ordered Mg0.5Zn0.5S (Cmmm)
functional: ensemble Monte Carlo (on r²SCAN's valleys corrected by HSE06)
mean velocity of electrons over their first 50 nm at 100 kV/cm: 1.57 10⁷ cm/s
drift velocity of electrons at 100 kV/cm: 1.71 10⁷ cm/s

MgInAlS4 (I-4), bands: hse06, direction: fastest, kelvin: 300, field: 100, length: 50
functional: ensemble Monte Carlo (on r²SCAN's valleys corrected by HSE06)
mean velocity of electrons over their first 50 nm at 100 kV/cm: 1.18 10⁷ cm/s
electron mobility along the field by Monte Carlo: 220 cm²/(V s)

AgHgZnInSeS3 (P2221)
functional: ensemble Monte Carlo (on r²SCAN's valleys corrected by HSE06)
mean velocity of electrons over their first 50 nm at 100 kV/cm: 3.20 10⁷ cm/s
drift velocity of electrons at 100 kV/cm: 1.09 10⁷ cm/s

CdZnInSbTe2 (Cm), bands: hse06, direction: fastest, kelvin: 300, field: 100, length: 50
functional: ensemble Monte Carlo (on r²SCAN's valleys corrected by HSE06)
mean velocity of electrons over their first 50 nm at 100 kV/cm: 5.09 10⁷ cm/s
electron mobility along the field by Monte Carlo: 3300 cm²/(V s)

wurtzite SiC, bands: hse06, direction: fastest, kelvin: 300, field: 100, length: 50
functional: ensemble Monte Carlo (on r²SCAN's valleys corrected by HSE06)
remark: with couplings borrowed from higher states
mean velocity of electrons over their first 50 nm at 100 kV/cm: 2.20 10⁷ cm/s
electron mobility along the field by Monte Carlo: 4000 cm²/(V s)

ordered InSb0.125P0.875 (P3m1), bands: hse06, direction: fastest, kelvin: 300, field: 100, length: 50
functional: ensemble Monte Carlo (on r²SCAN's valleys corrected by HSE06)
mean velocity of electrons over their first 50 nm at 100 kV/cm: 4.72 10⁷ cm/s
electron mobility along the field by Monte Carlo: 4800 cm²/(V s)

AgInSnSe4 (I-4), bands: hse06, direction: fastest, kelvin: 300, field: 100, length: 50
functional: ensemble Monte Carlo (on r²SCAN's valleys corrected by HSE06)
mean velocity of electrons over their first 50 nm at 100 kV/cm: 3.21 10⁷ cm/s
electron mobility along the field by Monte Carlo: 940 cm²/(V s)

AgAlSnSe4 (I-4), bands: hse06, direction: fastest, kelvin: 300, field: 100, length: 50
functional: ensemble Monte Carlo (on r²SCAN's valleys corrected by HSE06)
mean velocity of electrons over their first 50 nm at 100 kV/cm: 1.65 10⁷ cm/s
electron mobility along the field by Monte Carlo: 580 cm²/(V s)

CsLaCd2Te2S2 (R-3m), bands: hse06, direction: fastest, kelvin: 300, field: 100, length: 50
functional: ensemble Monte Carlo (on r²SCAN's valleys corrected by HSE06)
mean velocity of electrons over their first 50 nm at 100 kV/cm: 1.86 10⁷ cm/s
electron mobility along the field by Monte Carlo: 300 cm²/(V s)

In3GaP4 (I-42m)
functional: ensemble Monte Carlo (on r²SCAN's valleys corrected by HSE06)
mean velocity of electrons over their first 50 nm at 100 kV/cm: 4.62 10⁷ cm/s
drift velocity of electrons at 100 kV/cm: 0.95 10⁷ cm/s

Cd2GaSbS2 (Cmc21), bands: hse06, direction: fastest, kelvin: 300, field: 100, length: 50
functional: ensemble Monte Carlo (on r²SCAN's valleys corrected by HSE06)
mean velocity of electrons over their first 50 nm at 100 kV/cm: 3.95 10⁷ cm/s
electron mobility along the field by Monte Carlo: 1400 cm²/(V s)

InAlSe3 (Cm), bands: hse06, direction: fastest, kelvin: 300, field: 100, length: 50, height: 0.8
functional: ensemble Monte Carlo (on r²SCAN's valleys corrected by HSE06, with an input set by hand)
remark: with an input chosen by hand
mean velocity of electrons over their first 50 nm at 100 kV/cm: 2.39 10⁷ cm/s
electron mobility along the field by Monte Carlo: 430 cm²/(V s)